Sr2Mg2Pd6Pt3Al6 [R-3m]
functional: PBE
net magnetic moment: 0.00 μB per atom